Simulation summary

With GGA-PBE, we obtain for ScLaO3 in C2/m, no. 12 (under 3 GPa pressure) a distance from oxygen to the furthest atom in its first coordination sphere of 2.609 Å and a ΔV/V0 of -2.587 %.
With DFT-LDA, we obtain for SnCdO3 in C2/m, no. 12 (-1% equibiaxial strain in (001)) a distance from oxygen to the furthest atom in its first coordination sphere of 2.185 Å and a lattice strain perpendicular to the (001) planes of 1.616 %.
Calculations on SnSiO4 in F222, no. 22 (-3% equibiaxial strain in (001)) with GGA-PBE yield a distance from oxygen to the furthest atom in its first coordination sphere of 1.971 Å and a lattice strain perpendicular to the (001) planes of 4.111 %.
With GGA-PBEsol, we obtain for B-phase VO2 (uniaxial strain ε = -2% along [100]) a distance from oxygen to the furthest atom in its first coordination sphere of 2.283 Å and an average strain perpendicular to the loading direction of 0.629 %.